At the B2GP-PLYP-D3(BJ)//ωB97X-D3(BJ) level, gaseous HfCp(OH) (name: (cyclopentadienyl)(hydroxo)hafnium) (remark: not checked against measurements; spin-contaminated) shows a vertical electron affinity of 0.19 eV, an adiabatic electron affinity of 0.24 eV and an anion vertical detachment energy of 0.23 eV.
At the ωB97M-V//ωB97X-D3(BJ) level, gaseous Fe(CO)3(NCMe) (name: (acetonitrile)tricarbonyliron) (remark: not checked against measurements; spin-contaminated) shows a vertical electron affinity of 0.17 eV.
At the r²SCAN-D4//ωB97X-D3(BJ) level, gaseous LuBr (name: lutetium monobromide) (remark: not checked against measurements; includes a large, rough spin-orbit shift) shows a vertical electron affinity of 0.59 eV.
At the CCSD(T)//ωB97X-D3(BJ) level, gaseous IrO2I (name: iododioxoiridium) (remark: not checked against measurements; probably a little low, as the bonds to iodine come out too short) shows a vertical electron affinity of 1.89 eV and an anion vertical detachment energy of 2.84 eV.
According to r²SCAN-D4//ωB97X-D3(BJ), gaseous CHCl2I (name: dichloroiodomethane) (remark: not checked against measurements) has a vertical electron affinity of 0.37 eV and an adiabatic electron affinity (the anion is in loosely held pieces) of 1.75 eV.
At the CCSD(T)//ωB97X-D3(BJ) level, gaseous ZnFI (name: fluoroiodozinc) (remark: not checked against measurements; probably a little low, as the bonds to iodine come out too short) shows a vertical electron affinity of 0.36 eV and an anion vertical detachment energy of 2.21 eV.
According to r²SCAN-D4//ωB97X-D3(BJ), gaseous AlHI2 (name: hydridodiiodoaluminium) (remark: not checked against measurements) has a vertical electron affinity of 0.54 eV, an adiabatic electron affinity of 1.49 eV and an anion vertical detachment energy of 2.35 eV.
At the B2GP-PLYP-D3(BJ)//ωB97X-D3(BJ) level, gaseous AlCl2Br (name: bromodichloroaluminium) (remark: not checked against measurements) shows a vertical electron affinity of 0.15 eV, an adiabatic electron affinity of 1.38 eV and an anion vertical detachment energy of 2.61 eV.